{"formula": "Si(100)-(2×1), with one Cl on each dimer atom", "case": "intact adsorbed HfF4, coverage 0.85 per nm²", "xc": "r2SCAN on r2SCAN+rVV10 geometries", "remark": "at best metastable, as a reacted form is lower", "E_vac(with adsorbate) − E_vac(without adsorbate) [eV]": 0.51}
{"formula": "silanol-terminated SiO2 (α-cristobalite, (101) face) with 4.9 single ≡Si–OH sites per nm²", "case": "adsorbed product of the step O-Ru(C5H5)* + N2H4 → O-Ru(NHNH2)* + CpH (earlier: RuCp2 binds at O-H and loses Cp as CpH), surface concentration Γ = 0.61 nm⁻²", "xc": "r2SCAN on r2SCAN+rVV10 geometries", "remark": "the product may have lower forms", "E_vac(with adsorbate) − E_vac(without adsorbate) [eV]": -0.76}
{"formula": "am-Al2O3 with a surface OH concentration of 7.2 per nm²", "case": "intact adsorbed EtCOOH, surface concentration Γ = 0.90 nm⁻²", "xc": "r2SCAN on r2SCAN+rVV10 geometries", "remark": "one small patch, and a learned potential made the glass; the surface is metastable, as it has a lower form", "E_vac(with adsorbate) − E_vac(without adsorbate) [eV]": -0.57}